First-principles data

When the neutral gold vacancy (VAu) in Ta3Au2 (No. 139) (25-atom supercell) is calculated with AM05, the DOS near EF (about ±0.4 eV) is 0.616 states/eV per atom.
When ordered CuAlTe0.75Se0.25S (No. 1) is calculated with hybrid DFT (HSE06), the calculated E_gap is 2.19 eV.
We ran DFT (LDA) on a sheet of PtSn2V2Se10 (Cm) (2 layers) (remark: not the ground state) and found that its vacuum work function is 5.65 eV.
We ran DFT (r2SCAN) on ordered CaMg0.5Zn0.5Bi2 (No. 5) (remark: doubtful) and found that its DOS near EF (about ±0.4 eV) is 0.127 states/eV per atom.
When Zn3Sn2SiO9 (C2) is calculated with DFT-PBEsol, the E_f is -1.66 eV atom⁻¹.
We ran DFT-PBEsol on ordered PbSe0.5Te0.5(100) (No. 59) (slab thickness = 13.3 Å) and found that its valence band maximum below the vacuum level is 4.61 eV.
We ran hybrid DFT (HSE06) on Zr3V2Ag (P4/mmm) and found that its DOS near EF (about ±0.4 eV) is 1.035 states/eV per atom.
We ran vdW-DF-cx on CaPd2GaGe(100) (No. 129) (slab thickness = 6.2 Å) and found that its DOS near EF (about ±0.2 eV) is 0.669 states/eV per atom.
When neutral hydrogen in an interstitial position (H(i)) in Y3PtGa3 (No. 2) (28-atom supercell, referenced to the pure elements) is calculated with DFT (r2SCAN), the formation enthalpy is -0.68 eV.
We ran r²SCAN+SOC on Hf8Sn(100) (No. 139) (slab thickness = 9.5 Å) (remark: doubtful) and found that its DOS near EF (about ±0.2 eV) is 1.115 states/eV per atom.
When Ca2SrFeO6 (I4/m) is calculated with MS-PBEl (remark: doubtful), the magnetization M is 0.40 μB per atom.
We ran DFT (r2SCAN) on germanium-site phosphorus (PGe) (site 3 of 10) in Ge10Si5C (No. 6) (site fraction 1/20) and found that its substitutional energy is -0.09 eV.
When Hf3Zr4TaN8 (No. 156) is calculated with DFT (r2SCAN), the lattice parameter a is 3.135 Å and the unit-cell edge length c is 21.91 Å.
When the (10-10) surface of YAgAl (P-62m) (6.2 Å film) is calculated with WC, the vacuum work function is 2.54 eV.
When a neutral Kr interstitial in Hf6NS (P-31c) (32-atom cell) is calculated with DFT-PBEsol, the DOS near EF (about ±0.4 eV) is 0.508 states/eV per atom.
When Ag3Cu2Al2 (No. 160) is calculated with DFT (LDA), the calculated E_gap is 0.00 eV.
When neutral interstitial germanium (Ge(i)) in Sr2AgGe2 (No. 12) (30-atom supercell) is calculated with hybrid DFT (HSE06), the DOS near EF (about ±0.4 eV) is 0.264 states/eV per atom.
We ran r²SCAN+D3(BJ) on gallium-site indium (InGa) (site 3 of 7) in ordered Ga0.875Al0.125Te0.25Se0.75 (No. 156) (site fraction 1/28) and found that its substitutional energy is 0.10 eV.
When TiV6Mo5 (No. 65) is calculated with DFT-PBEsol, the lowest zone-center optical phonon frequency (negative if imaginary) is 138.2 cm-1.
We ran LC-ωPBE on CsLiTeCl6 (No. 149) and found that its calculated maximum bandgap in the neighbourhood of the Fermi energy is 8.481 eV and its calculated highest occupied to lowest unoccupied eigenvalue gap is 8.481 eV.
When a neutral manganese-on-zinc antisite (MnZn) in MnAgZn (No. 129) (24-atom supercell, referenced to the pure elements) is calculated with DFT-PBEsol (remark: doubtful: the cells may be in different spin or electronic states, so their differences needn't come from the stated change), the formation enthalpy is 0.69 eV.
We ran DFT (LDA) on CrSnS2 (No. 2) and found that its DOS near EF (about ±0.4 eV) is 0.493 states/eV per atom and its max. atomic spin moment ms is 2.716 μ_B.
When ordered Ba0.2Ca0.8Te0.6Se0.4 (No. 8) is calculated with DFT-PBEsol, the volume per atom is 30.7 A^3/atom.
We ran rVV10 on a freestanding sheet of SnAsTe3 (No. 160) (1-layer) and found that its vacuum work function is 5.14 eV.
We ran hybrid DFT (HSE06) on the (100) surface of CaIrB (C2/m) (7.0 Å film) and found that its vacuum work function is 3.84 eV.
When a neutral Mo-on-Se antisite (next to 3 Mo) in WMo3S4Se4 (Pmm2) (24-atom cell, from the pure elements) is calculated with rVV10, the formation enthalpy is 4.62 eV.
When gallium-site zinc (ZnGa) in MnGa2SbO8 (No. 65) (site fraction 1/4) is calculated with r²SCAN+rVV10, the DOS near EF (about ±0.4 eV) is 0.369 states/eV per atom, the spin polarization ratio near the Fermi energy is 69.32 %, the total magnetic moment per cell is 3.018 μ_B and the max. atomic spin moment ms is 2.362 μ_B.
We ran SevenNet-0 (machine-learned potential) on Ru3CuAl2 (No. 164) (remark: without LO-TO splitting) and found that its maximum zone-center phonon frequency (no LO-TO splitting) is 291 cm-1.
We ran hybrid DFT (HSE06) on Mg2YPd4Al(10-10) (No. 166) (slab thickness = 5.2 Å) and found that its vacuum work function is 3.64 eV.
When BeHgZnS3 (No. 44) is calculated with hybrid DFT (HSE06), the calculated maximum bandgap in the neighbourhood of the Fermi energy is 2.340 eV and the calculated highest occupied to lowest unoccupied eigenvalue gap is 2.340 eV.
When calcium-site silver (AgCa) in Ca3N2 (No. 167) (site fraction 1/18) is calculated with DFT (r2SCAN), the substitutional energy is 3.23 eV.
When iridium-site lithium (LiIr) in IrPd7 (No. 225) (site fraction 1/4) is calculated with DFT-PBEsol, the DOS near EF (about ±0.4 eV) is 1.601 states/eV per atom.